{"compound": "amorphous SiO2 with a surface OH density of 4.1 nm⁻²", "system": "band of the torsion of OH bonded to Si (mixed with the motion of the slab's own bonds; skeletal bend at Si bonded to four O; the lower in wavenumber of 2 such; one mode per cell) at the reacting site after the step O-H* + Hf(NEtMe)4 → O-Hf(NEtMe)3* + HNEtMe, 1.5 nm² per periodic cell", "method": "r2SCAN+rVV10", "remark": "one small patch, and a learned potential made the glass; the product may have lower forms; less sure, as it couples to atoms that were held", "fraction of the band's vibrational character from the assigned motion [%]": 47}